Calculations on a loss peak (mostly the N-C stretch of CH2 bonded to C and N) in the infrared difference spectrum (after less before, reacting groups only, field normal to the surface, 20 cm-1 line width) of the step O-Hf(NEtMe)(OH)2* + H2O → O-Hf(OH)3* + HNEtMe (earlier: Hf(NEtMe)4 binds at O-H and loses NEtMe as HNEtMe, then H2O replaces the grafted group's NEtMe with OH, releasing HNEtMe (twice)) on (101)-oriented alpha-cristobalite SiO2 with 4.9 Q3 Si-OH surface sites per nm² (A_cell = 1.6 nm²) with r2SCAN+rVV10 (remark: such values missed their lab check in r2SCAN+rVV10; the product may have lower forms) yield a harmonic frequency of 1168 cm^-1.
Calculations on the band of the rock of NH2 bonded to Hf and Si (mixed with the Si-N stretch of NH2 bonded to Hf and Si; one mode per cell) at the reacting site before the step N-HfCl2(NH2)* + NH3 → N-HfCl(NH2)2* + HCl (earlier: HfCl4 binds at N-H and loses Cl as HCl, then NH3 replaces the grafted group's Cl with NH2, releasing HCl) on β-Si3N4(0001) with NH2 and NH coverages of 6.0 and 6.0 nm⁻² (A_cell = 1.5 nm²) with rev-vdW-DF2 (remark: such values missed their lab check in r2SCAN+rVV10) yield a harmonic frequency of 819 cm^-1.
Calculations on the Y-C pair (Y_Zr–C_O) in monoclinic ZrO2 (charge +3, at a 3-fold site of O, C1 symmetry, local vibrational mode: the highest of 3, mainly a stretch of O-C) with r²SCAN (remark: its lab check passed, but had no case like this) yield a harmonic vibrational frequency of 1311 cm^-1, a vibrational frequency in the harmonic approximation with the defect's C labelled as ¹³C rather than ¹²C of 1280 cm^-1 and a harmonic vibrational frequency with ¹⁸O substituted for ¹⁶O at an O site 1.30 Å from the defect C atom of 1287 cm^-1.
With RPBE at r2SCAN's lattice, we obtain for N on O's site next to Sc on Hf's site in HfO2 (space group Pca21) (charge +2, at a 3-fold site of O, C1 symmetry, local vibrational mode: the only one) (remark: its lab check passed, but had no case like this) a harmonic vibrational frequency of 910 cm^-1.
With rev-vdW-DF2, we obtain for the band of the bend of OH bonded to two Al (mixed with the bend of CH bonded to two C and Ru; the highest in wavenumber of 3 such; one mode per cell) at the reacting site after the step Ru(chd)(CO)3 → Ru(chd)(CO)2* + CO (chd = 1,3-cyclohexadiene) on hydroxylated α-Al2O3(0001), with 15.3 bridging OH per nm² (1.4 nm² cell) (remark: such values missed their lab check in r2SCAN+rVV10; the product may have lower forms) a harmonic frequency of 919 cm^-1.
With PBEsol at r2SCAN's lattice, we obtain for N on O's site next to a vacancy of In in InGaZnO4 (space group P2/m) (Ga and Zn ordered in rows, charge +1, C1 symmetry, local vibrational mode: the highest of 3 found about its light atoms) (remark: its lab check passed, but had no case like this; the defect has a further local mode, which wasn't calculated) a harmonic vibrational frequency of 991 cm^-1.
With rev-vdW-DF2, we obtain for the band of the Si-H stretch of SiH bonded to three Si (4 modes per cell) at the reacting site after the step Si-H* + MoOCl4 → Si-MoOCl3* + HCl on dimerized Si(100) slab (2×1 reconstruction, one terminal H per dimer atom) (A_cell = 1.2 nm²) (remark: the product may have lower forms) an intensity-weighted centroid of the harmonic frequencies of 2105 cm^-1.
With r²SCAN, we obtain for the P-Mn pair (P_N–Mn_Ga) in hexagonal GaN (charge +1, Cs but nearly C3v symmetry, local vibrational mode: the 2nd highest of 3, in a phonon gap) (remark: its lab check passed, but had no case like this) a harmonic vibrational frequency of 436 cm^-1.
With r²SCAN, we obtain for F on O's site next to Si on La's site in hexagonal La2O3 (space group P-3m1) (charge +2, at a 6-fold site of O, Cs symmetry, local vibrational mode: the 4th highest of 4, mainly a stretch of O-Si) (remark: its lab check passed, but had no case like this) a harmonic vibrational frequency of 773 cm^-1 and a harmonic vibrational frequency with silicon-30 substituted for the defect's silicon-28 atom of 762 cm^-1.
With GGA-PBEsol, we obtain for the band of the bend of CH bonded to two C and two Mo (mixed with the skeletal bend at CH bonded to two C and two Mo; bend of CH bonded to two C and Mo; the 5th highest in wavenumber of 5 such; one mode per cell) at the reacting site after the step C5H5* → C5H4* + H* (earlier: Cp is adsorbed alone) on clean (110) surface of molybdenum (A_cell = 1.1 nm²) (remark: such values missed their lab check in r2SCAN+rVV10; the product may have lower forms) a harmonic frequency of 797 cm^-1.